Compound & System & Functional & Remark & ΔE of ligand uptake [eV] \\
\hline
α-AlF3(01-12) with one added AlF3 unit & reaction Al(C2H5)2* + F* + Zn(C2H5)2(g) → Al(C2H5)3* + ZnF(C2H5)(g) at the added Al atom (originally bonded to 5 F), 1.92 nm² cell & rev-vdW-DF2//r²SCAN+rVV10 & not checked against measurements; a state may be metastable & 1.58 \\
β-ZrF4 (100) facet & reaction Zr(CF3COO)2* + F* + CF3COOH(g) → Zr(CF3COO)3* + HF(g) at a top Zr atom (originally bonded to 6 F), periodic surface cell, 1.54 nm² in area & rev-vdW-DF2//r²SCAN+rVV10 & not checked against measurements & -0.08 \\
adsorbate-free α-Al2O3(0001) & reaction Al* + CH3COOH(g) → Al(CH3COO)* + H* (on O) at a top Al atom (originally bonded to 3 O), periodic surface cell, 1.37 nm² in area & r²SCAN+rVV10 & not checked against measurements & -2.41 \\
pristine monoclinic HfO2(-111) & reaction Hf* + CH3COOH(g) → Hf(CH3COO)* + H* (on O) at a top Hf atom (originally bonded to 6 O), periodic surface cell, 1.31 nm² in area & r²SCAN+rVV10 & not checked against measurements & -3.00 \\
fluorinated wurtzite ZnO(10-10), with 11.9 F per nm² & reaction Zn* + F* + HI(g) → ZnI* + HF(g) at a top Zn atom (originally bonded to 4 F and 1 O), 1.34 nm² cell & HSE06-D3(BJ)//r²SCAN+rVV10 & not checked against measurements; the surface is metastable, as it has a lower form & -1.11 \\
amorphous HfF4 & reaction Hf* + F* + SiBr4(g) → HfBr* + SiFBr3(g) at a top Hf atom (originally bonded to 6 F), 1.39 nm² cell & HSE06-D3(BJ)//r²SCAN+rVV10 & not checked against measurements; one site of one small amorphous model & -0.34 \\
fluorinated (-111) surface of monoclinic ZrO2 with 18.0 F atoms per nm² & reaction ZrBr2* + F* + SiBr4(g) → ZrBr3* + SiFBr3(g) at a top Zr atom (originally bonded to already come out onto the surface, 6.4 Å from its site, and has 6 F), on a reconstructed surface, cell area 1.33 nm² & r²SCAN+rVV10 & not checked against measurements; a state may be metastable; the surface has many rebuilt forms, and lower ones may exist; the surface is metastable, as it has a lower form & -0.31 \\
fluorinated β-Ga2O3(010), with 11.6 F per nm² & reaction Ga* + F* + Hdmae(g) → Ga(dmae)* + HF(g) (dmae = 2-dimethylaminoethoxide) at a top Ga atom (originally bonded to 3 F and 2 O), 1.37 nm² cell & r²SCAN+rVV10 & not checked against measurements; the surface is metastable, as it has a lower form & -1.65 \\
In2O3(111) (bixbyite, Ia-3, fluorinated surface, 3.4 F/nm²) & reaction InBr2* + F* + SiBr4(g) → InBr3* + SiFBr3(g) at a top In atom (originally bonded to 3 O and 3 F), periodic surface cell, 1.78 nm² in area & HSE06-D3(BJ)//r²SCAN+rVV10 & not checked against measurements; a state may be metastable & -1.08 \\
glassy AlOF & reaction Al* + F* + CH3OH(g) → Al(OCH3)* + HF(g) at a top Al atom (originally bonded to 4 F and 2 O), on a reconstructed surface, cell area 1.39 nm² & RPBE//r²SCAN+rVV10 & not checked against measurements; one site of one small amorphous model & 0.33 \\
β-ZrF4 (-111) facet & reaction Zr* + F* + HI(g) → ZrI* + HF(g) at a top Zr atom (originally bonded to 6 F), periodic surface cell, 1.80 nm² in area & ωB97M-V//r²SCAN+rVV10 & not checked against measurements & 0.47 \\
bare rutile TiO2(110) & reaction Ti(hfac)3* + Hhfac(g) → Ti(hfac)4* + H* (on O) at a top Ti atom (originally bonded to 5 O), 1.15 nm² cell & RPBE//r²SCAN+rVV10 & not checked against measurements; a state may be metastable; crowded by its periodic images; sensitive to the slab's thickness & 0.96 \\
GaN(0001), with three Cl for every four top Ga atoms & reaction Ga* + Cl* + Hhfac(g) → Ga(hfac)* + HCl(g) at a top Ga atom (originally bonded to 3 N and 2 Cl), periodic surface cell, 1.05 nm² in area & HSE06-D3(BJ)//r²SCAN+rVV10 & not checked against measurements; the polar slab has an unscreened field & 0.47 \\
(0001) LaF3 & reaction La(acac)2* + F* + Hacac(g) → La(acac)3* + HF(g) at a top La atom (originally bonded to 9 F), periodic surface cell, 1.33 nm² in area & r²SCAN+rVV10 & not checked against measurements; a state may be metastable & 0.50 \\